First-principles data

p(2×1)-O/Mo(110) (0.5 ML, threefold hollow), C atom (bonded to 2 H, O and C; C-O 1.47 Å, C-C 1.51 Å; one of 2 alike) of intact adsorbed Si(OEt)4, adsorption density 0.89 nm⁻² by r²SCAN ΔSCF on r²SCAN+rVV10 geometries (remark: its lab check passed, but had no case like this; at best metastable, as a reacted form is lower) => C 1s core-level binding energy (CLBE, Fermi-level reference, aligned to one measured peak) 286.44 eV
hexagonal ZrB₂(10-10) surface (P6/mmm), AlB₂ prototype, 16.5 Å slab, stepped termination, in-plane cell 3.17 × 7.10 Å by r2SCAN (remark: r2SCAN probably overstates the clean faces' magnetism) => workfunction 4.2 eV [lab value: ZrB2 (P6/mmm): work function = 3.74 eV (298 K)]
aqueous oxidation of the Si-Si bond of SiH-Si under the dimer of a nine-atom cage cut from Si(100) and capped with H (a cluster model of silicon) by peracetic acid, 1 M etchant, +3 explicit H2O, multi-step oxidation by r²SCAN-D4/SMD//B3LYP-D4 (remark: this method missed its lab check) => ΔGRC relative to isolated reactants (T = 25 °C) 23.1 kJ/mol, relative Gibbs energy of the intermediate (bond unbroken, 25 °C, separated reactants = 0) 69.4 kJ/mol, Gibbs energy at 25 °C of the 2nd TS (forming bond Si–O, breaking bonds Si–Si and O–O) minus that of the separated reactants 65.4 kJ/mol, ΔG of the product complex vs. separated reactants (25 °C) -437.6 kJ/mol
β-Ga₂O₃, Ca–Zr defect pair (Ca_Ga–Zr_Ga), ground-state structure at each charge state q by HSE06 (remark: not checked against measurements) => (+1/0) CTL above the VBM 0.50 eV, dε(+1/0)/dP, referenced to the VBM -5 meV/GPa, linear pressure coefficient of E_CBM − ε(+1/0) 51 meV/GPa
4H-SiC, F–vacancy defect pair (F_C–V_C), C h site and C k site, spin polarization 0 μB at q=+1, 1 μB at q=0, metastable atomic arrangement at q=0 by HISS (remark: it has rearranged away from the named sites; such values missed their lab check) => relaxation energy in charge state +1, from the equilibrium geometry of charge state 0 0.55 eV, Huang–Rhys factor for lattice relaxation after the charge-state change 0 → +1, evaluated in charge state +1 11, effective vibrational energy ħΩ of the charge +1 state along the +1/0 configuration coordinate 46 meV, relaxation energy in charge state 0, from the equilibrium geometry of charge state +1 0.51 eV, Huang–Rhys factor for lattice relaxation after the charge-state change +1 → 0, evaluated in charge state 0 9.6, effective vibrational energy ħΩ of the charge 0 state along the +1/0 configuration coordinate 48 meV
cubic BN (F-43m) doped with S on 6.25% of the N sites (5.3×10²¹ cm⁻³), periodically repeated neutral dopants, lattice constants fixed at the undoped r2SCAN values, no SOC by TASK on r²SCAN geometries (remark: the same calculation in HSE06 missed its lab check) => computed ΔEg on doping (host-like band edges) -0.588 eV
interstitial O near the interface of HfO2/SiO2 on Si0.5Ge0.5(001) strained to Si, 6.7 Å into the Si0.5Ge0.5 from interface 1, the upper (001) face of Si0.5Ge0.5 against SiO2, bonded to 2 Si at charge 0, Fermi level at the VBM of Si0.5Ge0.5, against O2 molecules by HISS (remark: one site in one model; not converged with the cell's size; not checked against measurements) => ΔHf (q = 0) -3.15 eV
CoCp2 adsorbed on bare RuAl(110), coverage 1.00 × 10¹⁴ cm⁻², molecular state by r²SCAN+rVV10 (remark: partly dissociated, with a bond stretched by over 18%; at best metastable, as a reacted form is lower in r2SCAN+rVV10) => shortest C-Al bond length between adsorbate and surface 2.31 angstrom, maximum change in Co–C bond length upon adsorption 1.818 angstrom
cubic Al₃Sc (Pm-3m), Cu₃Au-type, simple shear on the (001) plane in the [110] direction, other stress components relaxed by r2SCAN (remark: past the first instability in r2SCAN) => lowest phonon frequency at 24.5% shear strain (small-supercell wavevectors, translational modes excluded, negative if imaginary) -1.77 THz
unsupported 6-cation-layer HfO₂ (001) slab cleaved from the monoclinic P21/c phase, 1 Ce (on Hf) per 53 Å² 2×1 cell, clean faces, dopants in the first cation layer by r²SCAN on r²SCAN+rVV10 geometries (remark: the same calculation in r2SCAN+rVV10 missed its lab check) => segregation energy per Ce atom from the film center, negative if favored -1.360 eV per Ce
a bilayer of H-MoSeTe (Se-Mo-Te from the bottom) on H-MoSeTe (Te-Mo-Se from the bottom) sliding from AbA BcB to AbA CaC stacking, sites lettered from the bottom, anions in capitals by optB86b-vdW (remark: not checked against measurements) => lattice parameter fixed to that of the isolated monolayer 3.405 angstrom, Δ(V_vac,top − V_vac,bottom) 145.0 mV, switchable vertical polarization in 2D (half the absolute difference in areal dipole density between the two states) 0.642 pC/m, C11 (2D, monolayer) 102.0 N/m, C12 (2D, monolayer) 21.4 N/m
amorphous Si₄₀O₇₀ (SiOₓ, x = 1.75), reaction Si-O + HCl → Si-Cl + H-O of one molecule with one Si-O bond, scission of a representative 1.62 Å bond, with 4 O around the attacked silicon and 2 Si subtending 127° at the leaving oxygen by PBE0-D3(BJ) on r²SCAN+rVV10 geometries (remark: barely checked against measurements; the glass is a bond-switching model; probably about 0.2 eV too low, to judge by coupled cluster on molecules) => reaction barrier measured from the free molecule and the empty glass 1.66 eV, activation energy relative to the molecule's lowest-energy state next to the bond 1.88 eV